DFT results

According to HSE06 ΔSCF on r²SCAN+rVV10 geometries, a surface Zr atom (bonded to 6 O, and to O of the adsorbate; 1.4 Å below the adsorbate-free surface's top heavy atom; one of 3 alike) beside intact adsorbed Mo(CO)6 on ZrO2(-111) (monoclinic, clean surface) (θ = 0.75 nm⁻²) (remark: its lab check passed, but had no case like this; its calibration, in a metal, may not carry over; less sure, as electrons probably drifted into a level that the hole pulls down; less sure for a transition metal in a compound) has a Zr 3d5/2 BE (vs. E_vac of the adsorbate-free surface, one-point calibration to experiment) of 186.82 eV.